Computed values

Within DFT (r2SCAN), carbon on the oxygen site next to hafnium on the aluminum site (CO–HfAl) in α-Al2O3 (R-3c) (in its lowest form at each charge) (remark: not checked against measurements) is found to have a lowest principal value of the elastic dipole tensor for q = +1, E_F = E_VBM (positive = expansive) of 16.8 eV, an elastic dipole P_mid (intermediate eigenvalue, positive for outward expansion of the crystal), charge +1, E_F = VBM of 23.0 eV and a maximum principal elastic dipole, charge +1, E_F − E_VBM = 0 (positive for expansion) of 32.3 eV.
TiF* on Al3Ti(110) (Al-terminated) with 10.7 C per nm² pre-adsorbed (1.4 nm² cell) was studied in rev-vdW-DF2 (remark: the surface itself rearranges; the layer has a lower arrangement that the search missed; may include a further rebuilding of the surface), where its shortest adsorbate-to-substrate Ti–Al bond distance equals 2.60 Å, its minimum Ti(ads)-Ti(surf) bond distance equals 3.18 Å, its shortest adsorbate-to-substrate F–Al bond distance equals 1.78 Å and its Ti–F bond distance in the adsorbate equals 2.09 Å.
Ru solute at the Σ13(431)[-111] symmetric tilt grain boundary of fcc Cu (substituting for Cu, 1.02 solute atoms per nm²) was studied in DFT (r2SCAN), where its minimum Ru-Cu distance equals 2.52 Å, its net Bader charge of the Ru solute atom equals -0.13 e and its increase in normal expansion over the pure, solute-free grain boundary equals 0.00 Å.
Within r2SCAN+rVV10, the reaction Si-O + CH3OH → Si-OCH3 + H-O of one molecule with one Si-O bond in amorphous SiOCN with 11% H (modelled as Si40O40N18C10H14) (at one 1.64 Å bond picked as typical, with the attacked Si bonded to 2 O and 2 C, and the leaving O to 2 Si at an angle of 120° to the bond) (remark: this method missed its lab check on reaction energies; the glass is a bond-switching model; other bonds change too; the attacked bond doesn't fully break) is found to have a Δ_rG at 25 °C and gas partial pressures of 1 bar each of 2.14 eV, a Δ_rG at 400 °C and gas partial pressures of 1 bar each of 2.90 eV and a Δ_rG at 900 °C and gas partial pressures of 1 bar each of 3.87 eV.